## zinc-blende GaP (space group F-43m), Cd on Ga's site next to Cd on Ga's site, charge -1, spin 1/2, about C2v symmetry
PBEsol on HSE06 geometries results
combined contribution of all cadmium atoms to the net spin magnetisation: 0.07 electrons
combined contribution of all gallium atoms to the net spin magnetisation: 0.09 electrons
combined contribution of all phosphorus atoms to the net spin magnetisation: 0.84 electrons

## wurtzite GaN, iron-on-gallium substitution neighboring a cadmium-on-gallium substitution, charge 0, spin 2, about C1 symmetry
DD-PBE0 on HSE06 geometries results
combined contribution of all cadmium atoms to the net spin magnetisation: -0.01 electrons
combined contribution of all iron atoms to the net spin magnetisation: 3.66 electrons
combined contribution of all gallium atoms to the net spin magnetisation: 0.13 electrons
combined contribution of all nitrogen atoms to the net spin magnetisation: 0.22 electrons